compound	system	functional	remark	E_th (thermochemical, 0 K) [eV]
gas-phase dissociative electron attachment e⁻ + GeMe(NH2) → Ge(NH2) + CH3⁻	-	r2SCAN-D4//ωB97X-D3(BJ)	not checked against measurements	2.67
gas-phase ion-pair formation e⁻ + SnMe2Et → SnMeEt⁺ + CH3⁻ + e⁻	-	r2SCAN-D4//ωB97X-D3(BJ)	not checked against measurements	9.11
gas-phase electron-impact dissociative ionization e + MnI3 → MnI2⁺ + I + 2e	-	B2GP-PLYP-D3(BJ)//ωB97X-D3(BJ)	not checked against measurements; includes a large, rough spin-orbit shift	10.27
gas-phase dissociative ionization e⁻ + Al(dmae) → Al⁺ + dmae + 2 e⁻	dmae: 2-dimethylaminoethoxo	r2SCAN-D4//ωB97X-D3(BJ)	not checked against measurements	11.06
gas-phase dissociative electron attachment e⁻ + Co(allyl)(CO)3 → Co(CO)3⁻ + allyl	-	ωB97M-V//ωB97X-D3(BJ)	not checked against measurements; far from the other functionals; the double hybrid and the other functionals disagree	0.84
the gas-phase dissociative ionization e⁻ + SiMe2F2 → SiMeF2⁺ + CH3 + 2 e⁻	-	ωB97M-V//ωB97X-D3(BJ)	not checked against measurements	11.78
gas-phase dissociative electron attachment e⁻ + GaMe2(AsH3) → GaMe(AsH3) + CH3⁻	-	ωB97M-V//ωB97X-D3(BJ)	not checked against measurements	1.39
the gas-phase dissociative electron attachment e⁻ + Ru(O)H2 → Ru(O)H⁻ + H	-	B2GP-PLYP-D3(BJ)//ωB97X-D3(BJ)	not checked against measurements; a ground state's spin is unsure; spin-contaminated	1.55
gas-phase ion-pair formation e⁻ + tBuOH → OtBu⁺ (rearranged) + H⁻ + e⁻	parent molecule: tert-butanol	B2GP-PLYP-D3(BJ)//ωB97X-D3(BJ)	not checked against measurements	9.72
Br-loss channel forming SbBr(NH2)⁻ in DEA to gaseous SbBr2(NH2)	-	CCSD(T)//ωB97X-D3(BJ)	not checked against measurements	1.27
the gas-phase dissociative ionization e⁻ + Al(vinyl)Cl → Al(vinyl) + Cl⁺ + 2 e⁻	-	CCSD(T)//ωB97X-D3(BJ)	not checked against measurements	16.42
the gas-phase dissociative electron attachment e⁻ + CHCl=CHCl → CHClCH + Cl⁻	parent molecule: (Z)-1,2-dichloroethylene	B2GP-PLYP-D3(BJ)//ωB97X-D3(BJ)	not checked against measurements	0.46
the gas-phase dissociative ionization e⁻ + NHtBu → NtBu⁺ (rearranged) + H + 2 e⁻	parent molecule: tert-butylaminyl radical	CCSD(T)//ωB97X-D3(BJ)	not checked against measurements	9.79
the gas-phase dissociative ionization e⁻ + ReCl4 → ReCl3⁺ + Cl + 2 e⁻	-	PBE0-D3(BJ)//ωB97X-D3(BJ)	not checked against measurements	11.47
F-loss channel forming AlBr⁻ in DEA to gaseous AlFBr	-	CCSD(T)//ωB97X-D3(BJ)	not checked against measurements	4.38
gas-phase ion-pair formation e⁻ + AlMe2(NH3) → AlMe(NH3)⁺ + CH3⁻ + e⁻	-	r2SCAN-D4//ωB97X-D3(BJ)	not checked against measurements	8.56